Crystal, Space group, System, Method, Result
TaNbAsP, Imm2, "(010) surface, 5.1 Å film", PBE, electron work function 4.5 eV
sodium lanthanum oxide, "R-3m, rhombohedral", -, PBE, calculated minimum direct energy gap 4.444 eV
indium gallium antimonide InGaSb2, "Pmn21, orthorhombic", "(100) facet, 8.9 Å thick layer", r2SCAN+D3(BJ)-ATM, conduction band minimum below the vacuum level 3.9 eV
A-type Y2O3, P-3m1, "(0001) surface, 5.9 Å film", HSE06@PBE, VBM depth below vacuum 7.6 eV